First-principles data

At the SCAN level, Hf2N2O [C2/m] (remark: doubtful: it includes the strain energy of another functional's geometry) shows a relative energy E_rel (reference: C2/c structure) of 3.04 meV atom⁻¹.
According to BLYP, AuPtCs2F6 [Fm-3m] has a calculated Eg of 0.00 eV.
At the PBE level, zinc tin nitride (ZnSnN2) [P-4m2] (remark: doubtful) shows an elastic modulus C44 of 91.12 GPa, a Poisson's ratio (Hill) of 0.294, a polycrystalline longitudinal sound velocity of 5.893 km/s, a polycrystalline transverse sound velocity of 3.186 km/s and a Debye temperature from elastic constants of 440.1 K.
According to LDA, WMoSi4 [C2/m] (-3% uniaxial strain along [001]) has a density of states within about 0.2 eV of the Fermi energy of 0.106 states/eV per atom.
At the PBEsol level, VHf2N3 [I4/mmm] (remark: doubtful) shows a density of states within about 0.2 eV of the Fermi energy of 0.498 states/eV per atom.
According to r²SCAN, FeSi-type PtAl has a heat of formation of -1.12 eV per atom. Measurements on it find a formation enthalpy of -47.95 kcal/mol (298 K).
According to HSE06@PBE, zirconium silicate (ZrSiO4) [I-4m2] has a calculated Eg of 5.37 eV. When ZrSiO4 (phase not stated) is measured, the band gap is 6.5 eV.
At the PET-MAD-S 1.6 (machine-learned potential) level, MoTa5N6 [P-6m2] ((0001) in-plane biaxial strain of -1.2%) shows a strain energy per atom of 6.451 meV atom⁻¹ and an average in-plane stress (σxx + σyy)/2 (tensile > 0) of -8.315 GPa.
At the PET-OMAD-S (machine-learned potential) level, Al2Ga2P3As [Pm] ((100) in-plane biaxial strain of +2.4%) shows a strain energy per atom of 12.27 meV atom⁻¹ and an average in-plane stress (σxx + σyy)/2 (tensile > 0) of 3.779 GPa.
According to r2SCAN+D3(BJ), Bi2Y2PCl [P3m1] has a volume of 28.9 Å³/atom.
At the PBEsol level, Al3NiCoCu [P3m1] shows a density of states within about 0.2 eV of the Fermi energy of 0.422 states/eV per atom.
At the PBEsol level, Cd2HgF6 [C2/c] shows a calculated Eg of 1.88 eV.
At the r2SCAN+D3(BJ) level, trigonal tellurium [P3121] ((0001) in-plane biaxial strain of +3.6%) shows a strain energy per atom of 5.011 meV atom⁻¹ and an average in-plane stress (σxx + σyy)/2 (tensile > 0) of 0.692 GPa.
According to optB86b-vdW, SnSiO4 [P21] has an electron effective mass m* of 0.57 m0.
According to r²SCAN, YGaO3 [R-3c] has a harmonic average of the effective mass of holes over crystal directions of 1.274 m0.
According to PET-OMat-S (machine-learned potential), Fe8NbHf3 [P3m1] has a bulk modulus of 112 GPa.